{"formula": "tetragonal SnWV (101)", "sg": "No. 139", "case": "film 6.2 angstroms in thickness", "xc": "HISS", "electron work function [eV]": 3.83}
{"formula": "tetragonal CuNi4", "sg": "No. 87", "xc": "HSE06", "remark": "doubtful: the cells may be in different spin or electronic states, so their differences needn't come from the stated change", "magnetic moment per atom [μB/atom]": 0.61}